First-principles data

Formula  Space group  Case  Method  DOS within ~0.4 eV of EF [states/eV per atom]  Spin polarization near the Fermi level [%]  Total spin magnetic moment of the cell [μ_B]  Highest spin magnetic moment among all atomic sites [μ_B]
NbW2MoCo8  P-4m2  neutral Co vacancy (site 1 of 2), 24-atom cell  r2SCAN  1.068  -25.75  28.76  1.923